thermal ALD of Mo on Mo(111) from Mo((CH3)3CN)2(N(CH3)2)2, then H2O, doses: 10 Pa for 2 s then 100 Pa for 10 s, with 5 s purges / a mean-field microkinetic model on optB88-vdW//rev-vdW-DF2 (worse than guessing on published processes) (remark: this model missed its lab check; the model has no sink for the precursor's carbon, so any that stays limits growth; saturation is unsure, as dense layers rebuild the surface; no growth of Mo, with solid C favoured; that may be false, as this functional puts deposition too far uphill) / net growth per cycle (GPC) of Mo at 100 °C 0.00 atoms/nm²